Compound & Case & Theory & Remark & Atoms-in-molecules (AIM) charge on W in the ground state [e] & Q_Bader of W (final state, incl. core-hole charge) [e] \\
\hline
clean W(110) & surface W atom (bonded to 10 W, and to C and Mo of the adsorbate; level with the adsorbate-free surface's top heavy atom; one of 2 alike) beside the adsorbed product of the step Mo(CO)6 → Mo(CO)5* + CO*, at a coverage of 0.88/nm² & r²SCAN on r²SCAN+rVV10 geometries & the product may have lower forms & 0.26 & -0.33 \\